First-principles data

InAl3N4 [Pm], +3% biaxial strain in the (001) plane, other dimensions held / rev-vdW-DF2 / theoretical band gap: 1.89 eV
Ba3Au2Zn2P4 [P-3m1], -1% biaxial strain in the (0001) plane / DFT (PBEsol) / volume: 23.5 Å³/atom